| formula | space group | system | method | remark | result |
|---|---|---|---|---|---|
| MgCd3O4 | Pm-3m | - | DFT-PBEsol | doubtful | density of states within about 0.4 eV of the Fermi level 0.028 states/eV per atom |
| PtPd2NiSi2 | P-4m2 | Au(Pt), 1 out of 4 | DFT-PBEsol | - | substitution energy 1.4 eV |
| MoReS2Te2 | Imm2 | - | DFT (r2SCAN) | - | density of states within about 0.4 eV of the Fermi level 0.381 states/eV per atom |
| NaC | I41/acd | (110) facet, 9.5 Å thick layer | DFT-PBEsol | - | ionization energy 4.9 eV |